Calculated properties

With LDA, we obtain for ordered In₀.₅Ga₀.₅As₀.₅Sb₀.₅(112̄0) (space group R3m) (d_slab = 8.5 Å) an ionisation energy of 4.93 eV.

With LDA, we obtain for a sheet of Ga6Te3Se2S (remark: doubtful) a CBM depth below vacuum of 4.31 eV.

Calculations on the (110) surface of NbN (space group I41md) (7.1 Å film) with HSE06 yield a calculated E_g of 0.54 eV. Experimentally, bulk NbN (phase not stated) has a band gap of 0 eV (a metal, no gap).

With PBEsol, we obtain for ordered RbBr₀.₅I₀.₅ (space group P4/mmm) a highest phonon frequency at q = 0 for the cell used in the calculation of 92.48 cm-1.